HISS gives cubic Gd3ScO (space group No. 221) (at 1.5 gigapascals) (remark: not the ground state) a magnetic moment per atom of 4.96 μB/atom.

SCAN+rVV10 predicts that L12 Ni3Sn (uniaxial ε_[001] = +1.6%, ε_⊥ = 0) has a density of states within about 0.2 eV of the Fermi energy of 0.664 states/eV per atom, an average Fermi velocity of 1.494 10⁵ m/s, a strain energy E_s of 2.471 meV per atom and a uniaxial stress (+ tensile, − compressive) of 3.827 GPa.

PET-OMat-S (machine-learned potential) gives In2Ga2N3Sb (space group R3m) (at 4 GPa) an average volume per atom of 17.2 Å^3/atom.

DFT-PBEsol predicts that tetragonal SrAg3Ga (space group No. 107) (remark: without LO-TO splitting) has a highest optical phonon frequency at Γ of 189 cm^-1.

DFT-PBEsol predicts that tetragonal SrCd4 (space group No. 139) has an average volume per atom of 25.7 Å^3/atom.

DFT-r2SCAN gives monoclinic K4InI3Br2 (space group No. 12) (under uniaxial strain of +1% in the [010] direction) an average volume per atom of 41.4 Å^3/atom.

PET-OMat-S (machine-learned potential) gives cubic PtIn4 (space group No. 221) a formation energy from the elements of -0.10 eV/atom.

PET-OMAD-S (machine-learned potential) predicts that monoclinic Cd3HgZn2Se6 (space group No. 8) has a polycrystalline shear modulus in the Voigt-Reuss-Hill approximation of 17.90 GPa, an isotropic Young's modulus in the Voigt–Reuss–Hill (VRH) scheme of 48.32 GPa, a maximum zone-centre vibrational frequency of the computational cell of 216.4 cm^-1, an energy relative to the composition-weighted average of Hg2ZnSe3 and Cd2ZnSe3 in their P3m1 forms of 1.438 meV per atom, a polycrystalline Poisson's ratio ν (Hill average) of 0.350 and a speed of sound (longitudinal, polycrystalline) of 3.588 km s⁻¹.

DFT-r2SCAN gives orthorhombic NbRuN2 (space group No. 26) an average volume per atom of 12.0 Å^3/atom.

DFT-r2SCAN gives cubic ScRhCuMg (space group No. 216) a formation energy from the elements of -0.50 eV/atom.

PBE0 predicts that cubic Ba2LaSbO6 (space group No. 225) has a theoretical minimum direct energy gap of 6.634 eV.

PET-OMat-S (machine-learned potential) gives tetragonal Sc3AuGa2 (space group No. 123) a formation energy from the elements of -0.66 eV/atom.

DFT-r2SCAN predicts that orthorhombic WIn2AsO8 (space group No. 65) has a ρ of 7.296 g/cm³, a mean nearest-neighbor separation of 1.941 Å, a unit cell dimension a of 6.596 Å, a cell length b of 6.853 Å, a lattice parameter c of 6.207 Å and an average distance from the As site to its 6 nearest neighbors of 1.925 Å.

DFT (LDA) gives cubic W (space group No. 223) a density of states within about 0.4 eV of the Fermi energy of 0.441 states/eV per atom.

PET-OMat-S (machine-learned potential) gives monoclinic Au5Ge (space group No. 12) a polycrystalline shear modulus in the Voigt-Reuss-Hill approximation of 6.56 GPa, an isotropic Young's modulus in the Voigt–Reuss–Hill (VRH) scheme of 19.31 GPa, a polycrystalline Poisson's ratio ν (Hill average) of 0.472, a speed of sound (longitudinal, polycrystalline) of 2.765 km s⁻¹, an isotropic aggregate V_S of 0.638 km s⁻¹ and a Debye temperature from elastic constants of 82.55 K.

PBEsol+DMFT gives CaCo2O6 (space group P-31m) (+1.5% uniaxial strain along [11-20]) a maximum long-time d-shell magnetic moment in the paramagnetic phase of 1.399 μ_B, a max. instantaneous d moment of 1.998 μ_B and a QP mass enhancement of 2.837.